3C-silicon carbide | GLLB-SC | hole mass (harmonic mean over directions): 0.348 m_e [expt.: hole mass 0.45 m_e (3C)]